Calculated properties

We ran r2SCAN+rVV10 on rev-vdW-DF2 geometries on an ordered monolayer of the thiol C12H23F3S (R-SH → RS* + ½ H2, R = 12,12,12-trifluorododecyl) on unmodified copper (111) (molecules packed at 3.64 per nm², 1 to a cell) (remark: not checked against measurements) and found that its φ (uncoated substrate) is 4.95 eV.
When an ordered monolayer of the phosphonic acid C4H11O3P (R-PO(OH)2 → RPO3H* + ½ H2, R = butyl) on bare Ru(0001) (3.17 molecules per nm², 1 per cell) is calculated with optB88-vdW on rev-vdW-DF2 geometries (remark: not checked against measurements; noisy by about 0.05 eV), the φ (uncoated substrate) is 5.32 eV.
When an ordered monolayer of the sulfonic acid C12H26O3S (R-SO3H → RSO3* + ½ H2, R = dodecyl) on bare Mo(110) (3.58 molecules per nm², 1 per cell) is calculated with optB88-vdW on rev-vdW-DF2 geometries (remark: not checked against measurements; noisy by about 0.05 eV), the φ (uncoated substrate) is 4.85 eV.